DFT results

Compound	Symmetry	Functional	Root-mean-square displacement of Ti along one axis at 0 K [Å]	Root-mean-square displacement of Cr along one axis at 0 K [Å]	Root-mean-square displacement of Al along one axis at 0 K [Å]	Root-mean-square displacement of C along one axis at 0 K [Å]
chromium titanium aluminum carbide (TiCr₂AlC₂)	P6₃/mmc	r2SCAN meta-GGA	0.035	0.037	0.051	0.050